r²SCAN gives a substitutional Pd impurity at the Cu site (Pd_{Cu}) in TbCu4In (space group F-43m, no. 216) (1 in every 16 substituted) (remark: doubtful: it includes the strain energy of another functional's geometry) a substitution energy of -0.7 eV.
PET-MAD-S 1.6 (machine-learned potential) predicts that a substitutional Sb impurity at the Bi site (Sb_{Bi}) (next to 4 Bi and 4 La) in LaGaBi2 (space group P6/mmm, no. 191) (1 in every 24 substituted) has a substitution energy of -0.1 eV.